Calculated properties

Q: What does rev-vdW-DF2 give for Bi2SbGaTe6 (Cm, No. 8) (biaxially strained by -1.5% in the (100) plane)?
A: The computed energy band gap is 0.00 eV.

Task: estimate the GW (G0W0 from PBE) result for 2H-WSe2 (P63/mmc) (-0.75% biaxial strain in the (0001) plane).
Answer: computed energy band gap 1.24 eV
Measurements on unstrained WSe2 (2H, P63/mmc) find a band gap of 1.2 eV (bulk, indirect).

Q: What does HSEsol give for KLaSn2O6 (Amm2, No. 38) (keeping the KLaTi2O6 lattice)?
A: The computed energy band gap is 4.92 eV.

Q: What does DFT (PBEsol) give for TiWB3 (Cmcm, No. 63)?
A: The computed energy band gap is 0.00 eV.